First-principles data

* Ta(CH3)2Cl2 on N-terminated ε-TaN(10-11): rev-vdW-DF2 (remark: some starts fell apart, so it may be short-lived) shortest bond from adsorbate Ta to surface N 1.97 Å, shortest bond from adsorbate Ta to surface Ta 2.90 Å, shortest bond from adsorbate C to surface Ta 2.56 Å, shortest bond from adsorbate H to surface Ta 2.19 Å, shortest bond from adsorbate Cl to surface Ta 2.47 Å, longest Ta-C bond length within the adsorbate 2.24 Å